[DFT-r2SCAN] CaLaRh2 [Fm-3m]: unscreened plasma energy of free electrons = 4.94 eV, lowest plasmon = 11.04 eV, plasmonic quality −ε1/ε2 at 633 nm = 0.19, sunlight absorbed by an opaque piece = 41 %, daylight through a 10 nm film = 34 %, mean interband ε2 from 800 to 2500 nm = 34
[r2SCAN+rVV10] Al1 Au1 Br5 [C2/c, monoclinic]: unscreened plasma energy of free electrons = 1.74 eV, least unscreened plasma energy over polarisations = 0.08 eV, lowest plasmon = 2.03 eV, width of clear window above plasmon = 0.00 eV, sunlight absorbed by an opaque piece = 77 %, daylight through a 10 nm film = 93 %
[DFT-r2SCAN] Ga1 Pt9 Sc2 [P4/mmm, tetragonal]: unscreened plasma energy of free electrons = 4.07 eV, least unscreened plasma energy over polarisations = 3.72 eV, lowest plasmon = 21.09 eV, sunlight absorbed by an opaque piece = 41 %, daylight through a 10 nm film = 12 %, width of hyperbolic range = 0.00 eV
[DFT-r2SCAN] Ba5ZnIn4 [P4/mmm]: unscreened plasma energy of free electrons = 3.82 eV, least unscreened plasma energy over polarisations = 2.93 eV, lowest plasmon = 9.45 eV, plasmonic quality −ε1/ε2 at 633 nm = 0.62, sunlight absorbed by an opaque piece = 37 %, daylight through a 10 nm film = 35 %
[DFT-r2SCAN] Ru1 Y1 Zn2 [Pnma, orthorhombic]: unscreened plasma energy of free electrons = 2.90 eV, least unscreened plasma energy over polarisations = 2.18 eV, lowest plasmon = 14.15 eV, plasmonic quality −ε1/ε2 at 633 nm = 0.08, sunlight absorbed by an opaque piece = 41 %, daylight through a 10 nm film = 26 %
[DFT-r2SCAN] La2 Pd5 Zn4 [Fmmm, orthorhombic]: unscreened plasma energy of free electrons = 3.26 eV, least unscreened plasma energy over polarisations = 2.59 eV, lowest plasmon = 9.29 eV, plasmonic quality −ε1/ε2 at 633 nm = 0.22, sunlight absorbed by an opaque piece = 39 %, daylight through a 10 nm film = 29 %
[DFT-r2SCAN] Al2 Sc1 Zn1 [Ama2, orthorhombic]: unscreened plasma energy of free electrons = 4.63 eV, least unscreened plasma energy over polarisations = 4.56 eV, lowest plasmon = 14.87 eV, plasmonic quality −ε1/ε2 at 633 nm = 0.08, sunlight absorbed by an opaque piece = 39 %, daylight through a 10 nm film = 19 %
[DFT-r2SCAN] Y2CuAu4Ga3 [P-4m2]: unscreened plasma energy of free electrons = 4.89 eV, least unscreened plasma energy over polarisations = 3.60 eV, lowest plasmon = 11.59 eV, plasmonic quality −ε1/ε2 at 633 nm = 1.0, sunlight absorbed by an opaque piece = 35 %, daylight through a 10 nm film = 43 %
[DFT-r2SCAN] Pt1 Rh1 [Pmmn, orthorhombic]: unscreened plasma energy of free electrons = 7.70 eV, least unscreened plasma energy over polarisations = 7.27 eV, plasmonic quality −ε1/ε2 at 633 nm = 1.2, sunlight absorbed by an opaque piece = 17 %, daylight through a 10 nm film = 13 %, width of hyperbolic range = 0.00 eV
[DFT-r2SCAN] As1 Ge1 Ta1 [P4/nmm, tetragonal]: unscreened plasma energy of free electrons = 2.72 eV, least unscreened plasma energy over polarisations = 2.15 eV, lowest plasmon = 19.94 eV, sunlight absorbed by an opaque piece = 52 %, daylight through a 10 nm film = 22 %, width of hyperbolic range = 0.00 eV
[DFT-r2SCAN] Ba2Pd6InB [R-3m]: unscreened plasma energy of free electrons = 3.20 eV, least unscreened plasma energy over polarisations = 3.03 eV, lowest plasmon = 10.86 eV, sunlight absorbed by an opaque piece = 47 %, daylight through a 10 nm film = 27 %, width of hyperbolic range = 0.00 eV
[r2SCAN+rVV10] Sc2 Te4 Y1 [C2/m, monoclinic]: unscreened plasma energy of free electrons = 1.94 eV, least unscreened plasma energy over polarisations = 1.10 eV, lowest plasmon = 15.94 eV, sunlight absorbed by an opaque piece = 70 %, daylight through a 10 nm film = 50 %, width of hyperbolic range = 0.00 eV
[DFT-r2SCAN] Ga1 Hf1 Mg2 Rh4 [P4/mmm, tetragonal]: unscreened plasma energy of free electrons = 4.12 eV, least unscreened plasma energy over polarisations = 3.99 eV, lowest plasmon = 16.46 eV, sunlight absorbed by an opaque piece = 45 %, daylight through a 10 nm film = 25 %, width of hyperbolic range = 0.00 eV
[DFT-r2SCAN] Au1 Pt2 Sc1 [P4/mmm, tetragonal]: unscreened plasma energy of free electrons = 2.54 eV, lowest plasmon = 11.36 eV, sunlight absorbed by an opaque piece = 40 %, daylight through a 10 nm film = 7 %, width of hyperbolic range = 0.00 eV, mean interband ε2 from 800 to 2500 nm = 12
[DFT-r2SCAN] Al1 La2 Zn2 [C2/m, monoclinic]: unscreened plasma energy of free electrons = 2.25 eV, least unscreened plasma energy over polarisations = 2.15 eV, lowest plasmon = 12.06 eV, plasmonic quality −ε1/ε2 at 633 nm = 0.14, sunlight absorbed by an opaque piece = 39 %, daylight through a 10 nm film = 21 %
[DFT-r2SCAN] As1 Se3 Y4 [I4/mmm, tetragonal]: unscreened plasma energy of free electrons = 5.10 eV, least unscreened plasma energy over polarisations = 3.74 eV, lowest plasmon = 2.16 eV, width of clear window above plasmon = 0.00 eV, plasmonic quality −ε1/ε2 at 633 nm = 1.3, sunlight absorbed by an opaque piece = 40 %
[DFT-r2SCAN] Hf5 Pd1 Ru4 [P4/mmm, tetragonal]: unscreened plasma energy of free electrons = 4.05 eV, least unscreened plasma energy over polarisations = 3.97 eV, lowest plasmon = 12.70 eV, sunlight absorbed by an opaque piece = 46 %, daylight through a 10 nm film = 26 %, width of hyperbolic range = 0.00 eV
[DFT-r2SCAN] Ag2 In1 Pr1 [Fm-3m, cubic]: unscreened plasma energy of free electrons = 4.37 eV, lowest plasmon = 11.77 eV, sunlight absorbed by an opaque piece = 45 %, daylight through a 10 nm film = 25 %, mean interband ε2 from 800 to 2500 nm = 24
[DFT-r2SCAN] Mg4 Pd1 Rh3 [I4/mmm, tetragonal]: unscreened plasma energy of free electrons = 5.94 eV, least unscreened plasma energy over polarisations = 5.76 eV, lowest plasmon = 15.08 eV, plasmonic quality −ε1/ε2 at 633 nm = 0.47, sunlight absorbed by an opaque piece = 34 %, daylight through a 10 nm film = 31 %
[DFT-r2SCAN] Ge2 Ir2 Y1 [P4/nmm, tetragonal]: unscreened plasma energy of free electrons = 3.95 eV, least unscreened plasma energy over polarisations = 2.21 eV, lowest plasmon = 19.12 eV, plasmonic quality −ε1/ε2 at 633 nm = 0.07, sunlight absorbed by an opaque piece = 45 %, daylight through a 10 nm film = 29 %
[DFT-r2SCAN] ordered ScMg0.5Hg0.5 [Fm-3m, cubic]: unscreened plasma energy of free electrons = 2.28 eV, lowest plasmon = 11.84 eV, sunlight absorbed by an opaque piece = 48 %, daylight through a 10 nm film = 33 %, mean interband ε2 from 800 to 2500 nm = 30
[DFT-r2SCAN] Ga2 Mg1 Pd2 [P4/mbm, tetragonal]: unscreened plasma energy of free electrons = 5.10 eV, least unscreened plasma energy over polarisations = 4.75 eV, lowest plasmon = 12.06 eV, plasmonic quality −ε1/ε2 at 633 nm = 0.23, sunlight absorbed by an opaque piece = 37 %, daylight through a 10 nm film = 18 %
[DFT-r2SCAN] B4 Dy1 Os1 [Pbam, orthorhombic]: unscreened plasma energy of free electrons = 3.00 eV, least unscreened plasma energy over polarisations = 2.68 eV, lowest plasmon = 21.59 eV, sunlight absorbed by an opaque piece = 55 %, daylight through a 10 nm film = 34 %, width of hyperbolic range = 0.00 eV
[DFT-r2SCAN] Al4 Au3 Ca2 Pd1 [P-4m2, tetragonal]: unscreened plasma energy of free electrons = 5.04 eV, least unscreened plasma energy over polarisations = 3.45 eV, lowest plasmon = 11.55 eV, plasmonic quality −ε1/ε2 at 633 nm = 1.1, sunlight absorbed by an opaque piece = 28 %, daylight through a 10 nm film = 34 %